DFT results

DFT-HSE06 predicts that the (110) surface of Ba3CaMg2 (P4/mmm) (9.0 Å film) has a density of states within about 0.2 eV of the Fermi level of 1.161 states/eV per atom.